Computed values

| crystal | symmetry | case | theory | result |
|---|---|---|---|---|
| Zr3SiO8 | I-42m | Er on Zr's site, site 2a at 0 0 0, in the growth that favours it most | r2SCAN with HSE06 band edges | formation energy with Fermi level at valence band top (charge +1) 1.18 eV; formation energy with Fermi level at valence band top (charge 0) 1.73 eV; formation energy with Fermi level at valence band top (charge -1) 2.46 eV |
| β-Ga2O3 | C2/m | Mg on Ga's site next to a vacancy of O | HSE06 | metastable transition level above valence band (+1/0) 3.45 eV; metastable transition level below conduction band (+1/0) 0.74 eV; metastable transition level above valence band (0/-1) 2.58 eV; metastable transition level below conduction band (0/-1) 1.61 eV |
| ZnKSb | No. 194 | - | r2SCAN+rVV10 | nearest neighbours (Zn–Sb) 2.60 Å; nearest neighbours (K–Sb) 3.67 Å |
| wurtzite-stannite copper cadmium germanium sulfide | No. 31 | Cr_Cu | r2SCAN with HSE06 band edges | transition level above valence band (+1/0) 0.92 eV; transition level below conduction band (+1/0) 0.75 eV |